Simulation summary

Compound & Space group & System & Method & Remark & Result \\
\hline
Ba4Zr3O10 & I4/mmm & interstitial O, in the growth that favours it most & r2SCAN with HSE06 band edges & further charges may be stable & defect formation energy at the valence band maximum (q = +2) 0.96 eV \\
ordered Ga$_{0.8}$Al$_{0.2}$Sb & R3m, #160 & - & r2SCAN+rVV10 & - & √⟨u²⟩ per Cartesian component for Ga at 298 K 0.111 Å; √⟨u²⟩ per Cartesian component for Al at 298 K 0.109 Å; √⟨u²⟩ per Cartesian component for Sb at 298 K 0.103 Å \\
SrCuGe2 & Cmcm & - & r²SCAN & - & single-crystal elastic constant C66 21.8 GPa \\
Ca$_2$VO$_3$(AsO$_4$) & Cm, #8 & temp. 300 K & r²SCAN & - & κ$_L$ along a 4.5 W/m-K; κ$_{ph}$ ∥ b 3.4 W/m-K; phonon thermal conductivity parallel to c 3.8 W/m-K \\
CsAuAsS3 & C2/m & 197Au Mössbauer spectrum & r2SCAN+rVV10 & - & Au quadrupole splitting -5.73 mm/s; electric field gradient V$_{zz}$ at Au -53.9 ×10²¹ V/m²; Au quadrupolar asymmetry parameter η$_Q$ 0.10 \\
Zr(0001) on Si3N4(10−10) (β-silicon nitride structure) & - & - & r2SCAN+rVV10 & this method failed its lab check & contact angle 29 ° \\
Ba2SrWO6 & C2/m & Mn on W's site, in the growth that favours it most & r2SCAN with HSE06 band edges & - & defect formation energy at the valence band maximum (q = +1) 1.29 eV; defect formation energy at the valence band maximum (q = 0) 2.36 eV; defect formation energy at the valence band maximum (q = -1) 3.58 eV; defect formation energy at the valence band maximum (q = -2) 5.12 eV \\
IrSbTe & P2$_1$/c, #14 & recoil-free γ-ray resonance absorption by iridium-193 & r²SCAN & - & Ir quadrupole splitting -1.17 mm/s; electric field gradient V$_{zz}$ at Ir -6.93 ×10²¹ V/m²; Ir quadrupolar asymmetry parameter η$_Q$ 0.77 \\
marcasite-type RuTe2 & Pnnm & Te vacancy & HSE06 & - & (-1/-2) CTL above the VBM 0.63 eV; (-1/-2) CTL below the CBM 0.45 eV \\
CaAg$_3$Fe$_4$O$_{12}$ & Im$\bar{3}$, #204 & - & r²SCAN & - & T$_{CW}$ -398 K \\
Ba$_4$Nb$_2$TeO$_{12}$ & R3m, #160 & - & r²SCAN & - & √⟨u²⟩ per Cartesian component for Ba at 0 K 0.036 Å; √⟨u²⟩ per Cartesian component for Nb at 0 K 0.032 Å; √⟨u²⟩ per Cartesian component for Te at 0 K 0.028 Å; √⟨u²⟩ per Cartesian component for O at 0 K 0.060 Å \\
VCr$_2$Si$_6$ & C222, #21 & - & r²SCAN & - & Curie temperature T$_C$ 60 K \\
double perovskite tricalcium tungstate & - & - & r²SCAN & - & electron effective mass including polaronic renormalisation 2.9 m0 \\
TaNiRuIr & Pmmm, #47 & neutral nickel vacancy, Ni-rich chemical potentials & r²SCAN & ends as Ru on Ni's site, 4.7 Å from a vacancy of Ru & formation energy E$_f$ 2.17 eV \\
Sr$_3$Ir$_2$In$_3$ & C2/m, #12 & recoil-free γ-ray resonance absorption by iridium-193 & r²SCAN & - & Ir quadrupole splitting 2.42 mm/s; electric field gradient V$_{zz}$ at Ir 15.5 ×10²¹ V/m²; Ir quadrupolar asymmetry parameter η$_Q$ 0.29 \\
Sr$_6$Ga$_2$Sn & Immm, #71 & - & r²SCAN & - & resistivity–mean free path product along the worst axis 120 ×10⁻¹⁶ Ω m² \\